Simulation summary

Task: estimate the rev-vdW-DF2 on r2SCAN+rVV10 geometries result for one CO molecule in densified amorphous SiO2 (at one cell's bottleneck, in a ring of 9 Si and 9 O atoms, centred 2.12 Å from the nearest atom of the undisturbed glass, closest contact C to O 2.38 Å) (remark: not checked against measurements; the glass is a bond-switching model).
Answer: activation energy of permeability (peak of the lowest-barrier path across the glass, gas-phase reference) 1.98 eV and overall diffusion barrier along the optimal minimum-energy path (MEP) through the glass, referenced to the lowest-energy site 1.91 eV